KFeF6 (No. 148) / PET-OMat-S (machine-learned potential) (remark: without LO-TO splitting) / maximum zone-center phonon frequency (no LO-TO splitting): 609 cm⁻¹
NdIrInGa4 (No. 123) / SevenNet-l3i5 (machine-learned potential) (remark: without LO-TO splitting) / maximum zone-center phonon frequency (no LO-TO splitting): 203 cm⁻¹
Cd3ZnSeTe3 (P3m1) / Stillinger-Weber (force field) (remark: without LO-TO splitting) / maximum zone-center phonon frequency (no LO-TO splitting): 266 cm⁻¹
KLiPb2S3 (No. 8) / PET-MAD-S 1.6 (machine-learned potential) (remark: without LO-TO splitting) / maximum zone-center phonon frequency (no LO-TO splitting): 389 cm⁻¹
Ta4Mn (I4/m) / HSE06 (remark: without LO-TO splitting) / maximum zone-center phonon frequency (no LO-TO splitting): 259 cm⁻¹
Tl2TeCl4Br2 (I4/mmm) / PET-OMAD-S (machine-learned potential) (remark: without LO-TO splitting) / maximum zone-center phonon frequency (no LO-TO splitting): 280 cm⁻¹
FePd2Ga (No. 123) / LDA (remark: without LO-TO splitting) / maximum zone-center phonon frequency (no LO-TO splitting): 240 cm⁻¹
NbPt2Ni (No. 139) / PET-OMat-S (machine-learned potential) (remark: without LO-TO splitting) / maximum zone-center phonon frequency (no LO-TO splitting): 195 cm⁻¹
Ga4AlBN6 (No. 146) / PBEsol (remark: without LO-TO splitting) / maximum zone-center phonon frequency (no LO-TO splitting): 784 cm⁻¹
Ni2AgAl5 (No. 3) / SevenNet-l3i5 (machine-learned potential) (remark: without LO-TO splitting) / maximum zone-center phonon frequency (no LO-TO splitting): 381 cm⁻¹
Pb5STe4 (R-3m) / PET-OMat-S (machine-learned potential) (remark: without LO-TO splitting) / maximum zone-center phonon frequency (no LO-TO splitting): 188 cm⁻¹
alpha-magnesium pyrovanadate, uniaxially strained by -3% along [010], zero transverse strain / r²SCAN (remark: without LO-TO splitting) / maximum zone-center phonon frequency (no LO-TO splitting): 1012 cm⁻¹